Calculations on a Zn atom (bonded to 4 O; 3.98 Å from the defect) at interstitial H (charge -1; as H on metal; nearest metals Zn at 1.6 Å, Zn at 1.8 Å, Ga at 2.8 Å, Ga at 2.9 Å and Ga at 3.1 Å) in Ga-Zn-O in the amorphous phase (Ga:Zn at. ratio 1:2) with DFT (r2SCAN) (remark: such values missed their lab check; a learned potential made the glass; usually not the lowest form at this charge) yield an electric quadrupole interaction constant C_Q(⁶⁷Zn) of 23.3 MHz and an asymmetry parameter η of the electric field gradient tensor of 0.88.
Calculations on a Zn atom (neighbours O at 1.91, 1.98, 2.01 and 2.09 Å; nearest metal Zn at 3.11 Å; 2.3 Å from the defect) at an O vacancy (charge +2; the missing O was bonded to 2 In and 1 Zn; nearest metals In at 2.0 Å, In at 2.1 Å, Zn at 2.3 Å, Ga at 3.1 Å and Zn at 3.2 Å) in InGaZnO4 (amorphous, low density, 5.24 g/cm³) with DFT (r2SCAN) (remark: such values missed their lab check; a learned potential made the glass; includes a lasting rearrangement of the glass) yield an electric quadrupole interaction constant C_Q(⁶⁷Zn) of 19.6 MHz and an asymmetry parameter η of the electric field gradient tensor of 0.59.
Calculations on a Zn atom (bonded to 4 O; 3.56 Å from the defect) at an O vacancy holding one H (charge +1; as H on metal; the missing O was bonded to 4 Zn; nearest metals Zn at 1.7 Å, Zn at 2.1 Å, Zn at 2.7 Å, Zn at 2.7 Å and Ga at 3.2 Å) in Ga-Zn-O in the amorphous phase (Ga:Zn at. ratio 1:5) with HSE06 on r2SCAN geometries (remark: such values missed their lab check; a learned potential made the glass) yield an electric quadrupole interaction constant C_Q(⁶⁷Zn) of 18.4 MHz.
With DFT (r2SCAN), we obtain for a Zn atom (bonded to 5 O at 1.97 to 2.28 Å) in amorphous In-Ga-Zn oxide (In:Ga:Zn = 1:2:1) (defect-free, quenched sample 2) (remark: such values missed their lab check; a learned potential made the glass) an electric quadrupole interaction constant C_Q(⁶⁷Zn) of 22.5 MHz and an asymmetry parameter η of the electric field gradient tensor of 0.87.
With DFT (r2SCAN), we obtain for a Zn atom (bonded to 3 O; to 4 O without the defect; 1.85 Å from the defect) at an O vacancy (charge 0; the missing O was bonded to 2 In and 2 Zn; nearest metals Zn at 1.6 Å, Zn at 1.8 Å, In at 1.9 Å, In at 2.8 Å and Zn at 2.9 Å) in In-Zn-O in the amorphous phase (In:Zn at. ratio 1:3) (remark: such values missed their lab check; a learned potential made the glass) an electric quadrupole interaction constant C_Q(⁶⁷Zn) of -19.7 MHz and an asymmetry parameter η of the electric field gradient tensor of 0.30.
Calculations on a Zn atom (bonded to 3 O and 1 H; to 4 O without the defect; 1.75 Å from the defect) at interstitial H (charge -1; as H on metal; nearest metals Zn at 1.6 Å, Zn at 1.7 Å, In at 2.6 Å, In at 2.7 Å and In at 3.5 Å) in amorphous In-Ga-Zn oxide (In:Ga:Zn = 3:1:1) with LAK on r2SCAN geometries (remark: such values missed their lab check; a learned potential made the glass; usually not the lowest form at this charge; includes a lasting rearrangement of the glass; the sign means little, as η is near 1) yield an electric quadrupole interaction constant C_Q(⁶⁷Zn) of 29.5 MHz.
Calculations on a Zn atom (bonded to 4 O; 3.83 Å from the defect) at an O vacancy (charge +2; the missing O was bonded to 4 Zn; nearest metals Zn at 2.1 Å, Zn at 2.5 Å, Zn at 2.6 Å, Zn at 2.7 Å and Zn at 3.7 Å) in In-Zn-O in the amorphous phase (In:Zn at. ratio 1:5) with DFT (r2SCAN) (remark: such values missed their lab check; a learned potential made the glass; includes a lasting rearrangement of the glass) yield an electric quadrupole interaction constant C_Q(⁶⁷Zn) of -17.9 MHz and an asymmetry parameter η of the electric field gradient tensor of 0.79.
Calculations on a Zn atom (neighbours O at 1.96, 2.03, 2.21 and 2.27 Å; H at 1.63 Å; nearest metal Ga at 3.06 Å; 1.63 Å from the defect) at interstitial H (charge -1; as H on metal; nearest metals Zn at 1.6 Å, Zn at 1.7 Å, Ga at 2.3 Å, Zn at 2.8 Å and In at 3.1 Å) in amorphous In-Ga-Zn oxide (In:Ga:Zn = 1:3:6) with HSE06 on r2SCAN geometries (remark: such values missed their lab check; a learned potential made the glass; usually not the lowest form at this charge) yield an electric quadrupole interaction constant C_Q(⁶⁷Zn) of 15.8 MHz and an asymmetry parameter η of the electric field gradient tensor of 0.75.
With DFT (r2SCAN), we obtain for a Zn atom (neighbours O at 1.94, 1.96, 2.11 and 2.18 Å; H at 1.78 Å; nearest metal Ga at 3.00 Å; 1.77 Å from the defect) at an O vacancy holding one H (charge +1; as H on metal; the missing O was bonded to 2 In, 1 Ga and 1 Zn; nearest metals Zn at 1.8 Å, In at 2.0 Å, In at 2.1 Å, Ga at 2.8 Å and Ga at 3.5 Å) in amorphous indium gallium zinc oxide with an atomic ratio of In:Ga:Zn = 3:1:2 (remark: such values missed their lab check; a learned potential made the glass) an electric quadrupole interaction constant C_Q(⁶⁷Zn) of -19.1 MHz and an asymmetry parameter η of the electric field gradient tensor of 0.55.
Calculations on a Zn atom (bonded to 5 O; to 4 O without the defect; 3.36 Å from the defect) at an O vacancy holding one H (charge +1; as H on metal; the missing O was bonded to 1 In, 1 Ga and 2 Zn; nearest metals Zn at 1.8 Å, Zn at 2.1 Å, In at 2.5 Å, Ga at 2.9 Å and Zn at 3.4 Å) in amorphous indium gallium zinc oxide with an atomic ratio of In:Ga:Zn = 4:2:3 with LAK on r2SCAN geometries (remark: such values missed their lab check; a learned potential made the glass) yield an electric quadrupole interaction constant C_Q(⁶⁷Zn) of 44.4 MHz.
With LAK on r2SCAN geometries, we obtain for a Zn atom (bonded to 3 O; to 4 O without the defect; 1.69 Å from the defect) at an O vacancy (charge 0; the missing O was bonded to 1 In and 3 Zn; nearest metals Zn at 1.5 Å, Zn at 1.7 Å, Zn at 1.8 Å, In at 2.3 Å and Zn at 3.3 Å) in amorphous In-Ga-Zn oxide (In:Ga:Zn = 1:1:4) (remark: such values missed their lab check; a learned potential made the glass) an electric quadrupole interaction constant C_Q(⁶⁷Zn) of 12.6 MHz.
Calculations on a Zn atom (bonded to 4 O; 3.46 Å from the defect) at an O vacancy holding one H (charge +1; as H on metal; the missing O was bonded to 1 In and 2 Zn; nearest metals Zn at 2.0 Å, Zn at 2.2 Å, In at 2.5 Å, Zn at 3.0 Å and In at 3.1 Å) in amorphous indium gallium zinc oxide with an atomic ratio of In:Ga:Zn = 2:1:3 with DFT (r2SCAN) (remark: such values missed their lab check; a learned potential made the glass) yield an electric quadrupole interaction constant C_Q(⁶⁷Zn) of -26.0 MHz and an asymmetry parameter η of the electric field gradient tensor of 0.62.
Calculations on a Zn atom (bonded to 4 O; 3.86 Å from the defect) at interstitial H (charge -1; as a hydroxyl; nearest metals Zn at 2.6 Å, In at 2.6 Å, In at 2.7 Å, Ga at 3.0 Å and Ga at 3.1 Å) in amorphous indium gallium zinc oxide with an atomic ratio of In:Ga:Zn = 1:3:2 with HSE06 on r2SCAN geometries (remark: such values missed their lab check; a learned potential made the glass; metals trap two of the electrons, and in HSE06 such forms are almost never as stable as charge +1; the sign means little, as η is near 1) yield an electric quadrupole interaction constant C_Q(⁶⁷Zn) of 9.7 MHz.
Calculations on a Zn atom (bonded to 5 O at 1.91 to 2.35 Å) in amorphous In-Ga-Zn oxide (In:Ga:Zn = 2:1:2) (defect-free, quenched sample 2) with r2SCAN with semicore states (remark: such values missed their lab check; a learned potential made the glass) yield an electric quadrupole interaction constant C_Q(⁶⁷Zn) of 17.0 MHz.
Calculations on a Zn atom (bonded to 4 O; 3.49 Å from the defect) at an O vacancy holding two H (charge 0; as two H on metals; the missing O was bonded to 1 In and 3 Zn; nearest metals Zn at 1.8 Å, In at 2.1 Å, Zn at 2.1 Å, Zn at 2.6 Å and Zn at 3.5 Å) in amorphous indium gallium zinc oxide with an atomic ratio of In:Ga:Zn = 1:1:2 with LAK on r2SCAN geometries (remark: such values missed their lab check; a learned potential made the glass) yield an electric quadrupole interaction constant C_Q(⁶⁷Zn) of -14.6 MHz.
Calculations on a Zn atom (bonded to 5 O; to 4 O without the defect; 3.39 Å from the defect) at interstitial H (charge +1; as a hydroxyl; nearest metals Zn at 2.5 Å, In at 2.6 Å, In at 2.7 Å, In at 3.1 Å and Ga at 3.2 Å) in amorphous In-Ga-Zn oxide (In:Ga:Zn = 5:1:6) with DFT (r2SCAN) (remark: such values missed their lab check; a learned potential made the glass) yield an electric quadrupole interaction constant C_Q(⁶⁷Zn) of 13.3 MHz and an asymmetry parameter η of the electric field gradient tensor of 0.85.